Computed values

Task: estimate the r²SCAN result for a neutral Si vacancy (site 2 of 3) in Zr2Pt3NiSi4 in P-4m2 (40-atom cell).
Answer: electronic density of states near the Fermi level (within about 0.4 eV) 0.444 states/eV per atom

Task: estimate the PBEsol result for Y-site Lu (LuY) (16-fold site) in Y₃Zn₂Al₇ in C2/m, monoclinic (1/9 substitution).
Answer: electronic density of states near the Fermi level (within about 0.4 eV) 0.359 states/eV per atom

Q: What does r²SCAN give for a neutral vacant Sn site (VSn) in Nb₂CuSn in P4/mmm, tetragonal (cell size N_atoms = 32)?
A: The electronic density of states near the Fermi level (within about 0.4 eV) is 0.546 states/eV per atom.

Task: estimate the rev-vdW-DF2 result for ordered FeS₀.₅Te₀.₅ in P4mm, tetragonal.
Answer: electronic density of states near the Fermi level (within about 0.4 eV) 0.852 states/eV per atom

Q: What does r²SCAN give for a neutral Nb-on-Ir antisite defect (NbIr) in NbIrNi₄ in F4̄3m, cubic (cell size N_atoms = 24)?
A: The electronic density of states near the Fermi level (within about 0.4 eV) is 0.997 states/eV per atom.

Task: estimate the r²SCAN result for Au-site Pt (PtAu) (site 2 of 3) in YPd₄Au₃ in Pmma, orthorhombic (1/12 substitution).
Answer: electronic density of states near the Fermi level (within about 0.4 eV) 0.342 states/eV per atom

Q: What does r²SCAN give for Ca₂Nb₃O₈ in C2/m, monoclinic?
A: The electronic density of states near the Fermi level (within about 0.4 eV) is 0.279 states/eV per atom.

Q: What does r²SCAN give for neutral H in an interstitial position (Hᵢ) in Ti₆BP₂ in P6̄2m, hexagonal (cell size N_atoms = 27)?
A: The electronic density of states near the Fermi level (within about 0.4 eV) is 0.420 states/eV per atom.